{"formula": "LuIrSi3", "sg": "I4mm", "xc": "DFT-PBEsol", "theoretical density [g/cm^3]": 9.099, "mean nearest-neighbour distance [angstrom]": 2.462, "cell length a [angstrom]": 4.113, "c-axis lattice parameter [angstrom]": 9.740, "average Lu-site bond length (17 nearest neighbors) [angstrom]": 3.179}
{"formula": "SbSeBr", "sg": "P63mc", "experimental value": "SbSeBr (Pnma): density 5.57 g/cm³ (298 K, X-ray)", "xc": "HSE06+D3", "theoretical density [g/cm^3]": 5.129, "mean nearest-neighbour distance [angstrom]": 2.838, "cell length a [angstrom]": 4.011, "c-axis lattice parameter [angstrom]": 13.04, "average Br-site bond length (3 nearest neighbors) [angstrom]": 2.988}
{"formula": "Bi2Se2S", "sg": "R3m", "xc": "rev-vdW-DF2", "theoretical density [g/cm^3]": 7.218, "mean nearest-neighbour distance [angstrom]": 2.869, "cell length a [angstrom]": 4.128, "c-axis lattice parameter [angstrom]": 28.43, "average Bi-site bond length (6 nearest neighbors) [angstrom]": 2.952}
{"formula": "YCu2GeP", "sg": "I4mm", "xc": "DFT-r2SCAN", "theoretical density [g/cm^3]": 6.663, "mean nearest-neighbour distance [angstrom]": 2.507, "cell length a [angstrom]": 3.974, "c-axis lattice parameter [angstrom]": 10.09, "average Cu-site bond length (4 nearest neighbors) [angstrom]": 2.390}
{"formula": "Ba3Sr2CdO6", "sg": "C2", "xc": "DFT-HSE06", "theoretical density [g/cm^3]": 5.907, "mean nearest-neighbour distance [angstrom]": 2.466, "cell length a [angstrom]": 6.444, "lattice constant b [angstrom]": 11.41, "c-axis lattice parameter [angstrom]": 6.377, "lattice parameter β (conventional cell) [deg]": 107.4}
{"formula": "FrCsNaSb", "sg": "P-3m1", "xc": "DFT-HSE06", "theoretical density [g/cm^3]": 4.339, "mean nearest-neighbour distance [angstrom]": 3.637, "cell length a [angstrom]": 5.784, "c-axis lattice parameter [angstrom]": 13.23, "average Cs-site bond length (11 nearest neighbors) [angstrom]": 4.014}
{"formula": "Cs2Li4ReO6", "sg": "P-3m1", "xc": "DFT-HSE06", "theoretical density [g/cm^3]": 5.575, "mean nearest-neighbour distance [angstrom]": 2.128, "cell length a [angstrom]": 5.956, "c-axis lattice parameter [angstrom]": 5.582, "average Re-site bond length (6 nearest neighbors) [angstrom]": 1.917}
{"formula": "MgInN", "sg": "P4/nmm", "xc": "r2SCAN+rVV10", "theoretical density [g/cm^3]": 5.327, "mean nearest-neighbour distance [angstrom]": 2.175, "cell length a [angstrom]": 3.066, "c-axis lattice parameter [angstrom]": 10.16, "average Mg-site bond length (5 nearest neighbors) [angstrom]": 2.183}
{"formula": "Mn2Au4Pd3", "sg": "C2/m", "xc": "DFT-r2SCAN", "remark": "not the ground state", "theoretical density [g/cm^3]": 13.98, "mean nearest-neighbour distance [angstrom]": 2.792, "cell length a [angstrom]": 9.002, "lattice constant b [angstrom]": 4.014, "c-axis lattice parameter [angstrom]": 8.451, "lattice parameter β (conventional cell) [deg]": 108.8}
{"formula": "VMo2S4Te2", "sg": "P3m1", "xc": "r2SCAN+D3(BJ)", "theoretical density [g/cm^3]": 5.605, "mean nearest-neighbour distance [angstrom]": 2.502, "cell length a [angstrom]": 3.286, "c-axis lattice parameter [angstrom]": 19.84, "average V-site bond length (6 nearest neighbors) [angstrom]": 2.387}
{"formula": "Co2Cu2In2BiSb", "sg": "P1", "case": "ordered, space group P1, 67% unlike pairs", "xc": "DFT-r2SCAN", "theoretical density [g/cm^3]": 9.726, "mean nearest-neighbour distance [angstrom]": 2.578, "cell length a [angstrom]": 6.576, "lattice constant b [angstrom]": 6.630, "c-axis lattice parameter [angstrom]": 9.477}
{"formula": "GaTlBi2", "sg": "Ama2", "xc": "DFT-PBEsol", "theoretical density [g/cm^3]": 8.073, "mean nearest-neighbour distance [angstrom]": 2.791, "cell length a [angstrom]": 9.380, "lattice constant b [angstrom]": 9.310, "c-axis lattice parameter [angstrom]": 13.04, "average Tl-site bond length (4 nearest neighbors) [angstrom]": 2.940}